Computed values

We ran DFT (LDA) on rhombohedral Cs6OCl4 [R-3c] (uniaxial strain ε = +2% along [0001]) and found that its electron effective mass is 0.36 electron masses.
We ran optB88-vdW on 8H-silicon carbide ([11-20] axis strained by +1.5%, remaining dimensions unchanged) and found that its electron effective mass is 0.40 electron masses. When unstrained SiC (α, P63mc) is measured, the electron mass is 0.6 m_e (averaged effective mass).
When tetragonal Ba2GaTaO6 [P4/mmm] is calculated with DFT-PBEsol (remark: doubtful), the electron effective mass is 0.42 electron masses.
We ran DFT-PBEsol on eskolaite (chromic oxide) ([11-20] axis strained by +2.25%, remaining dimensions unchanged) (remark: doubtful: the k-points may have missed a band edge, or a crossing of bands) and found that its electron effective mass is 1.81 electron masses.
When tetragonal MgAg2GeTe4 [I-4] is calculated with DFT-PBEsol (remark: doubtful: the gap is so narrow that the bands may be inverted), the electron effective mass is 0.04 electron masses.
When rhombohedral YLuScAlO6 [R3] is calculated with mBJ (remark: doubtful), the electron effective mass is 2.68 electron masses.
When rhombohedral YSc2InN4 [R-3m] is calculated with DFT-PBEsol, the electron effective mass is 0.38 electron masses.
We ran TPSS on orthorhombic zinc silicon nitride [Pna21] ((001) in-plane biaxial strain of -0.5%) and found that its electron effective mass is 0.35 electron masses.
We ran r2SCAN+D3(BJ) on In3Ga3S2Se4 [Cm] (-1% uniaxial strain along [100]) and found that its electron effective mass is 0.16 electron masses.
When monoclinic ScCu3In2O6 [C2/m] ((001) in-plane biaxial strain of +0.8%) is calculated with WC, the electron effective mass is 0.59 electron masses.
When tetragonal MgHgZn2Te4 [P-4m2] is calculated with PBE+D3, the electron effective mass is 0.08 electron masses.
We ran DFT-r2SCAN on trigonal Mo2SSe3 [P3m1] (uniaxial strain ε = +3.6% along [0001]) and found that its electron effective mass is 0.68 electron masses.
When tetragonal PbTi2SnO6 [P4mm] is calculated with GLLB-SC (remark: doubtful), the electron effective mass is 1.22 electron masses.
When orthorhombic Al3GaSb2As2 [Fmm2] is calculated with r2SCAN+rVV10 (remark: doubtful), the electron effective mass is 0.16 electron masses.
We ran DFT-PBEsol on GeSiO4 [P63] (-1.5% uniaxial strain along [0001]) and found that its electron effective mass is 0.56 electron masses.
We ran DFT-PBE on chalcopyrite MgSiP2 [I-42d] and found that its electron effective mass is 0.36 electron masses.
When trigonal HgMgS2 [P3m1] is calculated with PBE+D3(BJ), the electron effective mass is 0.12 electron masses.
We ran DFT (LDA) on trigonal GeBi3InSe7 [P3m1] (remark: doubtful) and found that its electron effective mass is 0.16 electron masses.
We ran DFT (LDA) on tetragonal HgBrI [P-4m2] and found that its electron effective mass is 0.17 electron masses.
When orthorhombic Ge2N2O [Cmc21] (uniaxial strain ε = -0.5% along [001]) is calculated with DFT-r2SCAN, the electron effective mass is 0.32 electron masses.
When a two-dimensional crystal of WMoSe4 (in-plane ε_xx = ε_yy = +1%) is calculated with PBE+SOC, the electron effective mass is 0.42 electron masses.
When MgZnSe2 [Fd-3m] is calculated with GLLB-SC, the electron effective mass is 0.25 electron masses.
We ran DFT (LDA) on tetragonal Ga5P2As3 [I-4m2] ((001) in-plane biaxial strain of -1.6%) (remark: doubtful) and found that its electron effective mass is 0.07 electron masses.
When rhombohedral Li2TaNbO6 [R3] (uniaxial strain ε = -1% along [0001]) is calculated with DFT-PBEsol (remark: doubtful), the electron effective mass is 1.23 electron masses.